DFT results

With LAK on r2SCAN geometries, we obtain for 4H-SiC (P63mc) with V on 2.78% of the C sites (1.3×10²¹ cm⁻³) (periodic array of neutral dopants, site beside 4 Si (hexagonal), at the undoped r2SCAN lattice, site symmetry m, no spin-orbit coupling) (remark: not checked against measurements; another form is close in energy, and other methods may prefer it) a shift on doping of the lowest level into which the conduction band edge splits (majority spin) of -0.213 eV, a spectral weight of the lowest level into which the conduction band edge splits (majority spin) of 60 %, a shift on doping of the second-lowest level into which the conduction band edge splits (majority spin) of 0.217 eV and a spectral weight of the second-lowest level into which the conduction band edge splits (majority spin) of 20 %.

Calculations on V-doped Ge (Fd-3m, 6.8×10²⁰ cm⁻³, 1.56 at.% substitutional V) (periodic array of neutral dopants, at the undoped r2SCAN lattice, no spin-orbit coupling, conduction band edge taken at L) with LAK on r2SCAN geometries (remark: not checked against measurements) yield a shift on doping of the lowest level into which the conduction band edge splits (minority spin) of 0.057 eV, a spectral weight of the lowest level into which the conduction band edge splits (minority spin) of 80 %, a shift on doping of the second-lowest level into which the conduction band edge splits (minority spin) of 0.339 eV and a spectral weight of the second-lowest level into which the conduction band edge splits (minority spin) of 8 %.

With r2SCAN, we obtain for InGaZnO4 (space group R3m) doped with 1.4×10²¹ cm⁻³ Se on 11.1% of the Ga sites (crystal with Ga and Zn in separate layers, periodic array of neutral dopants, at the undoped r2SCAN lattice, site symmetry m, no spin-orbit coupling) (remark: not checked against measurements; another form is close in energy, and other methods may prefer it) a shift on doping of the lowest level into which the conduction band edge splits (minority spin) of -1.840 eV, a spectral weight of the lowest level into which the conduction band edge splits (minority spin) of 11 %, a shift on doping of the second-lowest level into which the conduction band edge splits (minority spin) of 0.397 eV and a spectral weight of the second-lowest level into which the conduction band edge splits (minority spin) of 76 %.

With HSE06 on r2SCAN geometries, we obtain for SiGe (F-43m) at 6.25% Se occupancy of the Ge site (1.5×10²¹ Se atoms per cm³) (ordered alloy, periodic array of neutral dopants, at the undoped r2SCAN lattice, no spin-orbit coupling) (remark: not checked against measurements; its carriers are neither clearly free nor bound; the conduction band edge is ill-defined) a shift on doping of the lowest level into which the conduction band edge splits of -0.464 eV, a spectral weight of the lowest level into which the conduction band edge splits of 58 %, a shift on doping of the second-lowest level into which the conduction band edge splits of 0.220 eV and a spectral weight of the second-lowest level into which the conduction band edge splits of 36 %.

With TASK on r2SCAN geometries, we obtain for AlP (F-43m) at 6.25% C occupancy of the P site (1.5×10²¹ C atoms per cm³) (periodic array of neutral dopants, at the undoped r2SCAN lattice, no spin-orbit coupling) (remark: not checked against measurements) a shift on doping of the lowest level into which the conduction band edge splits of 0.063 eV, a spectral weight of the lowest level into which the conduction band edge splits of 66 %, a shift on doping of the second-lowest level into which the conduction band edge splits of 0.257 eV and a spectral weight of the second-lowest level into which the conduction band edge splits of 32 %.

Calculations on hexagonal SiC (4H, P6₃mc) with 1.3×10²¹ V atoms/cm³ occupying 2.78% of the Si positions (periodic array of neutral dopants, site beside 4 C (quasi-cubic), at the undoped r2SCAN lattice, site symmetry m, no spin-orbit coupling) with HSE06 on r2SCAN geometries (remark: not checked against measurements; another form is close in energy, and other methods may prefer it) yield a shift on doping of the lowest level into which the conduction band edge splits (minority spin) of -0.180 eV, a spectral weight of the lowest level into which the conduction band edge splits (minority spin) of 49 %, a shift on doping of the second-lowest level into which the conduction band edge splits (minority spin) of 0.047 eV, a spectral weight of the second-lowest level into which the conduction band edge splits (minority spin) of 31 %, a shift on doping of the third-lowest level into which the conduction band edge splits (minority spin) of 0.257 eV and a spectral weight of the third-lowest level into which the conduction band edge splits (minority spin) of 13 %.

With LAK on r2SCAN geometries, we obtain for AlAs (F-43m) with O on 6.25% of the As sites (1.4×10²¹ cm⁻³) (periodic array of neutral dopants, at the undoped r2SCAN lattice, site symmetry 3m, no spin-orbit coupling) (remark: not checked against measurements) a shift on doping of the lowest level into which the conduction band edge splits (majority spin) of -0.029 eV, a spectral weight of the lowest level into which the conduction band edge splits (majority spin) of 64 %, a shift on doping of the second-lowest level into which the conduction band edge splits (majority spin) of 0.240 eV, a spectral weight of the second-lowest level into which the conduction band edge splits (majority spin) of 9 %, a shift on doping of the third-lowest level into which the conduction band edge splits (majority spin) of 0.395 eV and a spectral weight of the third-lowest level into which the conduction band edge splits (majority spin) of 17 %.

Calculations on MgZnO2 (Pmc21) with Sn on 6.25% of the Zn sites (1.3×10²¹ cm⁻³) (ordered alloy, periodic array of neutral dopants, at the undoped r2SCAN lattice, no spin-orbit coupling) with LAK on r2SCAN geometries (remark: not checked against measurements; the conduction band edge is ill-defined) yield a shift on doping of the lowest level into which the conduction band edge splits of -1.370 eV, a spectral weight of the lowest level into which the conduction band edge splits of 36 %, a shift on doping of the second-lowest level into which the conduction band edge splits of 0.583 eV and a spectral weight of the second-lowest level into which the conduction band edge splits of 61 %.

With TASK on r2SCAN geometries, we obtain for ZnTe (F-43m) with Cl on 1.56% of the Te sites (2.8×10²⁰ cm⁻³) (periodic array of neutral dopants, at the undoped r2SCAN+rVV10 lattice, no spin-orbit coupling) (remark: not checked against measurements) a shift on doping of the lowest level into which the conduction band edge splits of -0.247 eV, a spectral weight of the lowest level into which the conduction band edge splits of 53 %, a shift on doping of the second-lowest level into which the conduction band edge splits of 0.114 eV and a spectral weight of the second-lowest level into which the conduction band edge splits of 41 %.

Calculations on Ge-doped AlN (P63mc, 2.78% of Al sites substituted, 1.3×10²¹ cm⁻³) (periodic array of neutral dopants, at the undoped r2SCAN lattice, no spin-orbit coupling) with LAK on r2SCAN geometries (remark: not checked against measurements; the conduction band edge is ill-defined) yield a shift on doping of the lowest level into which the conduction band edge splits (minority spin) of -0.542 eV, a spectral weight of the lowest level into which the conduction band edge splits (minority spin) of 53 %, a shift on doping of the second-lowest level into which the conduction band edge splits (minority spin) of 0.437 eV and a spectral weight of the second-lowest level into which the conduction band edge splits (minority spin) of 46 %.

With HSE06 on r2SCAN geometries, we obtain for antimony-doped diamond (Fd-3m, 1.56% of C sites substituted, 2.8×10²¹ cm⁻³) (periodic array of neutral dopants, at the undoped r2SCAN lattice, no spin-orbit coupling) (remark: not checked against measurements) a shift on doping of the lowest level into which the conduction band edge splits of -0.421 eV, a spectral weight of the lowest level into which the conduction band edge splits of 46 %, a shift on doping of the second-lowest level into which the conduction band edge splits of -0.120 eV and a spectral weight of the second-lowest level into which the conduction band edge splits of 49 %.

Calculations on wurtzite CdSe (P6₃mc) in which In replaces 6.25% of the Cd atoms, a dopant density of 1.1×10²¹ cm⁻³ (periodic array of neutral dopants, at the undoped r2SCAN+rVV10 lattice, no spin-orbit coupling) with TASK on r2SCAN geometries (remark: not checked against measurements) yield a shift on doping of the lowest level into which the conduction band edge splits of -0.320 eV, a spectral weight of the lowest level into which the conduction band edge splits of 82 %, a shift on doping of the second-lowest level into which the conduction band edge splits of 0.685 eV and a spectral weight of the second-lowest level into which the conduction band edge splits of 17 %.

Calculations on 2H-WS2 (P63/mmc) with a substitutional I_S density of 3.7×10²⁰ cm⁻³ (1% of the S sublattice) (bulk layered crystal, periodic array of neutral dopants, at the undoped r2SCAN+rVV10 lattice, no spin-orbit coupling) with r2SCAN on r2SCAN+rVV10 geometries (remark: not checked against measurements; its carriers are neither clearly free nor bound; the conduction band edge is ill-defined) yield a shift on doping of the lowest level into which the conduction band edge splits of -0.117 eV, a spectral weight of the lowest level into which the conduction band edge splits of 61 %, a shift on doping of the second-lowest level into which the conduction band edge splits of 0.022 eV, a spectral weight of the second-lowest level into which the conduction band edge splits of 19 %, a shift on doping of the third-lowest level into which the conduction band edge splits of 0.084 eV and a spectral weight of the third-lowest level into which the conduction band edge splits of 13 %.

Calculations on InAlP2 (P-4m2) with Ge on 6.25% of the P sites (1.4×10²¹ cm⁻³) (ordered alloy, periodic array of neutral dopants, at the undoped r2SCAN lattice, no spin-orbit coupling) with r2SCAN (remark: not checked against measurements) yield a shift on doping of the lowest level into which the conduction band edge splits (minority spin) of 0.033 eV, a spectral weight of the lowest level into which the conduction band edge splits (minority spin) of 47 %, a shift on doping of the second-lowest level into which the conduction band edge splits (minority spin) of 0.086 eV and a spectral weight of the second-lowest level into which the conduction band edge splits (minority spin) of 49 %.

Calculations on BAs (F-43m) at 3.12% Te occupancy of the As site (1.1×10²¹ Te atoms per cm³) (periodic array of neutral dopants, at the undoped r2SCAN lattice, no spin-orbit coupling) with HSE06 on r2SCAN geometries (remark: not checked against measurements) yield a shift on doping of the lowest level into which the conduction band edge splits of -0.127 eV, a spectral weight of the lowest level into which the conduction band edge splits of 84 %, a shift on doping of the second-lowest level into which the conduction band edge splits of -0.035 eV and a spectral weight of the second-lowest level into which the conduction band edge splits of 15 %.

Calculations on cubic SiC (3C, F-43m) with 3.12% of the carbon atoms replaced by beryllium (1.5×10²¹ cm⁻³) (periodic array of neutral dopants, at the undoped r2SCAN lattice, site symmetry -42m, no spin-orbit coupling) with LAK on r2SCAN geometries (remark: not checked against measurements; another form is close in energy, and other methods may prefer it) yield a shift on doping of the lowest level into which the conduction band edge splits (minority spin) of 0.064 eV, a spectral weight of the lowest level into which the conduction band edge splits (minority spin) of 33 %, a shift on doping of the second-lowest level into which the conduction band edge splits (minority spin) of 0.135 eV and a spectral weight of the second-lowest level into which the conduction band edge splits (minority spin) of 64 %.

Calculations on cubic SrTiO3 (Pm-3m) with Mo on 3.7% of the Ti sites (6.2×10²⁰ cm⁻³) (periodic array of neutral dopants, at the undoped r2SCAN lattice, site symmetry 4/mmm, no spin-orbit coupling) with LAK on r2SCAN geometries (remark: not checked against measurements; another form is close in energy, and other methods may prefer it; the conduction band edge is ill-defined) yield a shift on doping of the lowest level into which the conduction band edge splits (majority spin) of -0.643 eV, a spectral weight of the lowest level into which the conduction band edge splits (majority spin) of 18 %, a shift on doping of the second-lowest level into which the conduction band edge splits (majority spin) of -0.238 eV, a spectral weight of the second-lowest level into which the conduction band edge splits (majority spin) of 16 %, a shift on doping of the third-lowest level into which the conduction band edge splits (majority spin) of 0.044 eV and a spectral weight of the third-lowest level into which the conduction band edge splits (majority spin) of 59 %.

With r2SCAN, we obtain for InAlP2 (P-4m2) with 3.12% S substitution for P (6.8×10²⁰ cm⁻³) (ordered alloy, periodic array of neutral dopants, at the undoped r2SCAN lattice, no spin-orbit coupling) (remark: not checked against measurements) a shift on doping of the lowest level into which the conduction band edge splits of -0.116 eV, a spectral weight of the lowest level into which the conduction band edge splits of 43 %, a shift on doping of the second-lowest level into which the conduction band edge splits of 0.009 eV and a spectral weight of the second-lowest level into which the conduction band edge splits of 50 %.

Calculations on hexagonal SiC (4H, P6₃mc) with 3.0×10²¹ Cd atoms/cm³ occupying 6.25% of the C positions (periodic array of neutral dopants, site beside 4 Si (hexagonal), at the undoped r2SCAN lattice, site symmetry 3m, no spin-orbit coupling) with HSE06 on r2SCAN geometries (remark: not checked against measurements; the structure may be peculiar to so small a cell; another form is close in energy, and other methods may prefer it; the conduction band edge is ill-defined) yield a shift on doping of the lowest level into which the conduction band edge splits of -2.753 eV, a spectral weight of the lowest level into which the conduction band edge splits of 14 %, a shift on doping of the second-lowest level into which the conduction band edge splits of 0.330 eV, a spectral weight of the second-lowest level into which the conduction band edge splits of 51 %, a shift on doping of the third-lowest level into which the conduction band edge splits of 0.410 eV and a spectral weight of the third-lowest level into which the conduction band edge splits of 20 %.

With HSE06 on r2SCAN geometries, we obtain for ZnSe (F-43m) with In on 6.25% of the Zn sites (1.4×10²¹ cm⁻³) (periodic array of neutral dopants, at the undoped r2SCAN lattice, no spin-orbit coupling) (remark: not checked against measurements; its carriers are neither clearly free nor bound; the conduction band edge is ill-defined) a shift on doping of the lowest level into which the conduction band edge splits (majority spin) of -0.523 eV, a spectral weight of the lowest level into which the conduction band edge splits (majority spin) of 75 %, a shift on doping of the second-lowest level into which the conduction band edge splits (majority spin) of 0.781 eV and a spectral weight of the second-lowest level into which the conduction band edge splits (majority spin) of 24 %.

With r2SCAN on r2SCAN+rVV10 geometries, we obtain for 2H-WS2 (P63/mmc) with a substitutional F_S density of 7.7×10²⁰ cm⁻³ (2.08% of the S sublattice) (bulk layered crystal, periodic array of neutral dopants, at the undoped r2SCAN+rVV10 lattice, site symmetry m, no spin-orbit coupling) (remark: not checked against measurements; another form is close in energy, and other methods may prefer it) a shift on doping of the lowest level into which the conduction band edge splits (majority spin) of -0.066 eV, a spectral weight of the lowest level into which the conduction band edge splits (majority spin) of 28 %, a shift on doping of the second-lowest level into which the conduction band edge splits (majority spin) of 0.008 eV, a spectral weight of the second-lowest level into which the conduction band edge splits (majority spin) of 53 %, a shift on doping of the third-lowest level into which the conduction band edge splits (majority spin) of 0.175 eV and a spectral weight of the third-lowest level into which the conduction band edge splits (majority spin) of 13 %.

Calculations on Se-substituted 3C-SiC (F-43m, 1.56% of the C sublattice, dopant concentration 7.6×10²⁰ cm⁻³) (periodic array of neutral dopants, at the undoped r2SCAN lattice, no spin-orbit coupling) with HSE06 on r2SCAN geometries (remark: not checked against measurements) yield a shift on doping of the lowest level into which the conduction band edge splits of -0.474 eV, a spectral weight of the lowest level into which the conduction band edge splits of 32 %, a shift on doping of the second-lowest level into which the conduction band edge splits of -0.013 eV and a spectral weight of the second-lowest level into which the conduction band edge splits of 66 %.